Within transition-state theory on rev-vdW-DF2//r2SCAN+rVV10, the reaction RuO4 → RuO3* + O* at a full inhibitor layer of 1,2,4-triazole (bound by triazole → C2H2N3* + ½ H2; 5.6 per nm²) on clean TiN(100) (cell footprint 1.78 nm², gas pressure set to 10 Pa) (remark: not checked against measurements; from a constrained structure, not a true saddle; the top may be a constrained point on the way into the layer; with estimated vibrations) is found to have a log10 k$_{fwd}$ (k$_{fwd}$ in s⁻¹, adsorbed reactant) at 250 °C of -4.6, a log10 of the backward rate constant (s⁻¹) at 250 °C of -6.7 and a log10 of the reactive sticking coefficient at 250 °C of -17.3. Within transition-state theory on r2SCAN+rVV10, bis(1-dimethylamino-2-propoxo)copper adsorbed on methyl-terminated amorphous SiO$_2$ with residual OH (2.8 Si-CH$_3$ and 1.4 OH per nm²), a model of SiOCH (supercell area of 1.45 nm²) (remark: not checked against measurements; one patch of a glass that a learned potential made; the slab may have a lower form) is found to have an Arrhenius activation energy for molecular desorption (250 °C) of 1.30 eV, a log10 of the frequency factor for molecular desorption in s⁻¹ at 250 °C of 19.1, a decadic logarithm of the molecular desorption rate constant in s⁻¹ at 150 °C of 3.6, a decadic logarithm of the molecular desorption rate constant in s⁻¹ at 250 °C of 6.6, a decadic logarithm of the molecular desorption rate constant in s⁻¹ at 350 °C of 8.6 and a decadic logarithm of the molecular desorption rate constant in s⁻¹ at 450 °C of 10.0.